{"formula": "Hf2SnGeO8", "sg": "Pmmm", "case": "N substituting for O (next to 1 Hf and 2 Sn), 1 in 24", "xc": "GW (G0W0@r2SCAN)", "computed maximum bandgap in the neighbourhood of the Fermi energy [eV]": 2.741, "computed energy gap between occupied and unoccupied states [eV]": 2.741}
{"formula": "orthorhombic bismuth metasilicate", "sg": "No. 36", "case": "germanium dopant on a silicon site (Ge(Si)), substitution level 1/4", "xc": "DFT-HSE06", "computed maximum bandgap in the neighbourhood of the Fermi energy [eV]": 4.015, "computed energy gap between occupied and unoccupied states [eV]": 4.015}
{"formula": "Ge2 Si5", "sg": "No. 119", "case": "tin dopant on a germanium site (Sn(Ge)) (site 2 of 2), 12.5% Sn doping", "xc": "DD-RSH-CAM", "computed maximum bandgap in the neighbourhood of the Fermi energy [eV]": 0.773, "computed energy gap between occupied and unoccupied states [eV]": 0.773}
{"formula": "TiMo4S8Se2", "case": "sheet", "xc": "HISS+SOC", "computed maximum bandgap in the neighbourhood of the Fermi energy [eV]": 0.668, "computed energy gap between occupied and unoccupied states [eV]": 0.126}